{"formula": "SrHg3Ti4O12", "sg": "R3, No. 146", "xc": "the Wannier-Mott model (on r2SCAN's masses and permittivity)", "remark": "by the Wannier-Mott model", "calculated electron–hole binding energy counted in the optical gap E_opt [eV]": 0.14}
{"formula": "HfTaN2", "sg": "Pbcm", "xc": "r2SCAN", "G [GPa]": 185, "modulus of elasticity in tension [GPa]": 464}
{"formula": "Li2MgSnTe4", "sg": "I-4", "case": "(213) surface", "xc": "r2SCAN+rVV10", "surface energy σ [J m-2]": 0.5}
{"formula": "RbRhTe2", "sg": "R-3m, No. 166", "xc": "the study of doping limits (r2SCAN+rVV10, against HSE06's band edges)", "E_F − E_V at the p-type doping limit [eV]": -0.65, "n-type Fermi-level limit below E_C [eV]": 0.65}
{"formula": "FeNbO4(1 0 1) surface", "sg": "P21212, No. 18", "xc": "r2SCAN+U", "ionization energy [eV]": 7.2}
{"formula": "SnBi2Sb2(20-25) surface", "sg": "R-3m, No. 166", "xc": "r2SCAN+rVV10", "work function [eV]": 4.6}
{"formula": "HfNb5AlSn", "sg": "Pmm2, No. 25", "xc": "r2SCAN", "cell volume per atom [A^3/atom]": 18}
{"formula": "NaTiOF3", "sg": "P21/c, No. 14", "xc": "r2SCANh", "cell volume per atom [A^3/atom]": 13}